First-principles data

Task: estimate the DFT (r2SCAN) result for orthorhombic intermetallic Rb₂AuSn in #63.
Answer: formation energy -0.2 eV per atom

Q: What does DFT (r2SCAN) give for tetragonal LaFe₂GeP in #107?
A: The formation energy is -0.7 eV per atom.

Q: What does DFT (PBE) give for D019 MoRh₃ in #194?
A: The formation energy is -0.3 eV per atom.

Q: What does r2SCAN+rVV10 give for SnReCl8 in P2?
A: The formation energy is -1.0 eV per atom.

Task: estimate the r2SCAN+rVV10 result for zavaritskite (BiOF).
Answer: formation energy -2.0 eV per atom

Q: What does DFT (PBE) give for cubic intermetallic Ta₆RhSn in #200?
A: The formation energy is -0.1 eV per atom.

Q: What does DFT (r2SCAN) give for trigonal lutetium tungsten oxide Lu₂WO₆ in #163?
A: The formation energy is -3.2 eV per atom.

Q: What does DFT (r2SCAN) give for hexagonal cobalt telluride CoTe in #194?
A: The formation energy is 0.0 eV per atom.
Experimentally, CoTe (P63/mmc) has a formation enthalpy of -37.6 kJ/mol (NiAs type, 298 K).

Q: What does r2SCAN+D4 give for monoclinic SCl₂·H₂O in #4?
A: The formation energy is -0.6 eV per atom.

Q: What does r2SCAN+U+rVV10 give for orthorhombic cobalt chromium bromide Co₂CrBr₆ in #58?
A: The formation energy is -0.7 eV per atom.

Q: What does DFT (r2SCAN) give for tetragonal chromium niobium nitride CrNbN in #129 (no spin)?
A: The formation energy is -0.8 eV per atom.

Task: estimate the r2SCAN+rVV10 result for orthorhombic mercury cadmium telluride HgCdTe₂ in #19.
Answer: formation energy -0.3 eV per atom

Task: estimate the DFT (PBE) result for tetragonal zirconium iridium telluride Zr₂Ir₇Te in #139.
Answer: formation energy -0.6 eV per atom

Task: estimate the DFT (r2SCAN) result for hexagonal thulium cobalt boride TmCo₃B₂ in #191.
Answer: formation energy -0.5 eV per atom

Task: estimate the r2SCAN+rVV10 result for rhombohedral Cs₇Th₆Br₆Cl₂₅ in #148.
Answer: formation energy -2.4 eV per atom

Q: What does r2SCAN+rVV10 give for orthorhombic cesium mercury manganese chloride CsHgMnCl₅ in #74?
A: The formation energy is -1.5 eV per atom.